First-principles data

* L12 Ru3Nb: SOGGA N(E) within ~0.2 eV of EF 1.092 states/eV per atom, Fermi-surface average of vF 4.857 10⁵ m/s
* (110)-oriented PdFr2H6 surface [No. 225], t_film = 12.8 Å: HSE06 hybrid DFT specific surface energy 0.14 J/m2
* CoMnO4 [No. 12], isolated sheet, 3L: HISS calculated energy band gap 3.25 eV
* ilmenite-type ZnSiO3: r2SCAN meta-GGA calculated energy band gap 4.70 eV
* IrCu [C2/m]: HSE06 hybrid DFT N(E) within ~0.2 eV of EF 0.674 states/eV per atom
* Cd3SeTe2 [C222], As substituting for Te (site 2 of 3), 12.5% As: r2SCAN+rVV10 calculated widest DOS gap near the Fermi level EF 0.803 eV, calculated highest occupied to lowest unoccupied eigenvalue gap 0.000 eV
* AsS2 [No. 4], As-site vanadium (site 3 of 4), 1 in every 8 substituted: r2SCAN-L total magnetic moment per cell 2 μB, highest spin magnetic moment among all atomic sites 1.813 μB
* Fe3MnSi4 [No. 146], Si-site Ge (Ge_{Si}) (next to 6 Fe, 1 Mn and 6 Si), 1 in every 16 substituted: v2-sregTM N(E) within ~0.4 eV of EF 0.665 states/eV per atom, spin polarisation near the Fermi level -25.68 %, total magnetic moment per cell 3.966 μB, highest spin magnetic moment among all atomic sites 0.824 μB
* (100)-oriented AuCs2Br7 surface [No. 139], t_film = 15.9 Å: PET-OMAD-S+D3(BJ) (machine-learned potential) specific surface energy 0.22 J/m2
* W3Ta5 [No. 123], neutral W antisite on the Ta site (W_{Ta}) (site 2 of 3), 32-atom host supercell, Ta-rich regime: WC (remark: doubtful: it includes the strain energy of another functional's geometry) formation enthalpy 0.12 eV
* SnIn6Ca [No. 123], In-site Cd (Cd_{In}) (site 1 of 2), 1 in every 24 substituted: HSE06 hybrid DFT substitution energy E_sub 0.14 eV
* NbW2Mo4 [Fmmm], (100) surface, 4.7 Å film: DFT (PBEsol) workfunction 4.04 eV
* B4PAsSb2 [R3m], (11-20) surface, 3.5 Å film: DFT (PBEsol) EA 4.15 eV
* cubic antiperovskite Na3TeH: DFT (PBEsol) mean atomic volume 20.8 Å³ per atom
* (001)-oriented CuNiZr2 surface [No. 11], t_film = 11.9 Å: HSEsol+SOC workfunction 2.98 eV
* (010)-oriented Cd2MgSSe2 surface [No. 44], t_film = 12.6 Å: HSE06 hybrid DFT ⟨dNN⟩ 2.541 Å, height difference between the highest and lowest nuclei in the film 10.83 Å, smallest interatomic separation 2.488 Å